Simulation summary

DFT-HSE06 gives In on Ga's site in wurtzite GaN (P63mc) (in its lowest form at each charge) (remark: not checked against measurements) a lowest principal value of the elastic dipole (positive if it expands the crystal) (charge 0) of 8.7 eV, a middle principal value of the elastic dipole (positive if it expands the crystal) (charge 0) of 9.2 eV and a highest principal value of the elastic dipole (positive if it expands the crystal) (charge 0) of 9.2 eV.